We ran r2SCAN-D4/SMD//B3LYP-D4 on the aqueous cleavage of the Si-Si bond of SiF3-SiH2F (a cluster model of silicon) by OH⁻ (3 further explicit waters, etchant at 1 mol/L, associative path) (remark: this method missed its lab check; no saddle was found, so a constrained structure stands in for it) and found that its ΔG‡(TS1) vs. separated reactants (Si–O formation, 25 °C) is 28.0 kJ mol⁻¹.
When Ge–Si oxidation by HO<sub>2</sub>⁻(aq) in SiGe modeled as the Ge(SiH<sub>3</sub>)(OH)F-SiH<sub>3</sub> cluster (explicit solvation by 3 extra waters, 1 molar etchant, oxidation in more than one elementary step) is calculated with r2SCAN-D4/SMD//B3LYP-D4 (remark: this method missed its lab check; no saddle was found, so a constrained structure stands in for it), the ΔG‡(TS1) vs. separated reactants (Si–O formation, 25 °C) is 11.1 kJ mol⁻¹ and the Gibbs free energy of TS2 (Ge–Si bond cleavage) relative to the separated reactants at 25 °C is 2.3 kJ mol⁻¹.
We ran LC-ωPBE-D3(BJ)/SMD//B3LYP-D4 on Y-O bond breaking by F⁻(aq) in Y<sub>2</sub>O<sub>3</sub> modeled as an Y(OH)<sub>2</sub>(H<sub>2</sub>O)-OY(OH)<sub>2</sub>(H<sub>2</sub>O) cluster (3 additional explicit water molecules, 1 M etchant, pathway in which the metal first binds the incoming group) (remark: this method missed its lab check; includes the metal's uptake of water; the metal may hold too few waters; forms with a further bridge, which can be much lower, were left out) and found that its ΔG‡(TS1) vs. separated reactants (Y–F formation, 25 °C) is -18.1 kJ mol⁻¹ and its ΔG(separated reactants → product complex) at 25 °C is -38.0 kJ mol⁻¹.
We ran ωB97M-V/SMD//B3LYP-D4 on hydrolysis of the Si–O bond in the SiO<sub>2</sub> cluster model SiF<sub>3</sub>-OSiH<sub>3</sub> by H2O in aqueous solution (extra explicit H2O: 2, medium: pure water, mechanism: associative) (remark: this method missed its lab check; no saddle was found, so a constrained structure stands in for it) and found that its ΔG‡(TS1) vs. separated reactants (Si–O formation, 25 °C) is 22.1 kJ mol⁻¹.
We ran PBE0-D3(BJ)/SMD//B3LYP-D4 on aqueous-phase Hf–O bond scission in the cluster model Hf(OH)<sub>3</sub>–OAl(OH)<sub>2</sub>(H<sub>2</sub>O) of doped or mixed HfO<sub>2</sub>, etchant H<sub>2</sub>O<sub>2</sub> with its O–O bond unbroken (3 additional explicit water molecules, 1 M etchant, pathway in which the metal first binds the incoming group) (remark: this method missed its lab check; includes the metal's uptake of water; the metal may hold too few waters; forms with a further bridge, which can be much lower, were left out) and found that its ΔG‡(TS1) vs. separated reactants (Hf–O formation, 25 °C) is -37.5 kJ mol⁻¹ and its ΔG(TS3, 3 H transfers) vs. separated reactants at 25 °C is -53.6 kJ mol⁻¹.
We ran PBE0-D3(BJ)/SMD//B3LYP-D4 on aqueous-phase rupture of the Ga–N linkage in Ga(OH)<sub>2</sub>(H<sub>2</sub>O)-NHGa(OH)<sub>2</sub>(H<sub>2</sub>O), a cluster mimicking GaN, by HF<sub>2</sub>⁻ in the presence of NH<sub>4</sub>⁺ (reactants plus 3 explicit H2O, preformed etchant complex conc. 1 M, incoming group attaches to the metal first) (remark: this method missed its lab check; includes the metal's uptake of water; the metal may hold too few waters; forms with a further bridge, which can be much lower, were left out) and found that its ΔG‡(TS1) vs. separated reactants (Ga–F formation, 25 °C) is 3.2 kJ mol⁻¹.
We ran r2SCAN-D4/SMD//B3LYP-D4 on the H<sub>3</sub>PO<sub>4</sub>-assisted aqueous-phase reaction Ge(OH)<sub>3</sub>-GeH<sub>3</sub> + H2O (Ge–Ge cleavage, Ge cluster model) (extra explicit waters: 3, etchant: 1 M, mechanism: associative) (remark: this method missed its lab check; in ωB97M-V/SMD it lies below a neighboring minimum, so is no barrier from that side) and found that its free energy of TS1 (Ge–O formation with H transfer) relative to the isolated reactants at 25 °C is 33.0 kJ mol⁻¹, its Gibbs energy of the fourth transition state relative to the separated reactants (Ge-Ge breaks and H transfer, 25 °C) is 149.8 kJ/mol and its Gibbs free energy change from the isolated reactants to the fifth transition state, which involves 2 hydrogen transfers, at 25 °C is 134.7 kJ mol⁻¹.
We ran ωB97M-V/SMD//B3LYP-D4 on acid hydrolysis of the Si–O bond in the SiO<sub>2</sub> cluster model SiF<sub>3</sub>-OSi(OH)<sub>3</sub> by aqueous H<sub>3</sub>O⁺ (extra explicit waters: 6, etchant: 1 M, mechanism: associative) (remark: this method missed its lab check; no saddle was found, so a constrained structure stands in for it; probably too high, as the hydronium must stay beside the bond) and found that its free energy of TS1 (Si–O formation with H transfer) relative to the isolated reactants at 25 °C is 36.0 kJ mol⁻¹.
When In-As bond breaking by OH⁻(aq) in InAs modeled as an In(OH)<sub>2</sub>(H<sub>2</sub>O)-AsH<sub>2</sub> cluster (1 M etchant, +2 explicit H2O, hydrolytic cleavage) is calculated with r2SCAN-D4/SMD//B3LYP-D4 (remark: this method missed its lab check; no saddle was found, so a constrained structure stands in for it; includes the metal's uptake of water; the metal may hold too few waters), the free energy of activation for step 1 (In-As bond rupture with In-O bond formation) relative to the separate reactants at 25 °C is 56.9 kJ mol⁻¹.
We ran DLPNO-CCSD(T)/CBS//B3LYP-D4 plus ωB97M-V/SMD solvation on the aqueous cleavage of the Ga-N bond of [Ga(OH)3-NH2]⁻ (a cluster model of GaN in an alkali) by F⁻ (3 additional explicit water molecules, 1 M etchant, pathway in which the metal first binds the incoming group) (remark: this method missed its lab check; continuum solvation is poor at so high a charge; includes the metal's uptake of water; the metal may hold too few waters) and found that its ΔG‡(TS1) vs. separated reactants (Ga–F formation, 25 °C) is 65.3 kJ mol⁻¹.
We ran ωB97M-V/SMD//B3LYP-D4 on Ge–Ge bond scission by OH⁻ in water for the germanium model cluster GeH<sub>2</sub>(GeH<sub>3</sub>)–GeH<sub>3</sub> (2 extra explicit H2O, [etchant] = 1 M, direct route, no adduct) (remark: this method missed its lab check; no saddle was found, so a constrained structure stands in for it) and found that its Gibbs free energy of TS1 (Ge–O formation, Ge–Ge cleavage and H transfer) relative to the separated reactants at 25 °C is 75.7 kJ mol⁻¹.
When the breaking of the silicon-silicon bond in SiH<sub>2</sub>(SiH<sub>3</sub>)-SiH<sub>3</sub> (a molecular model of silicon) by the OH⁻ ion in water (associative path, 1 extra explicit water, 1 M etchant) is calculated with ωB97M-V/SMD//B3LYP-D4 (remark: this method missed its lab check; the vibrations don't confirm a saddle; with so few waters the separated reactants lie too high, so the etchant seems too reactive), the ΔG‡(TS1) vs. separated reactants (Si–O formation, 25 °C) is 32.7 kJ mol⁻¹.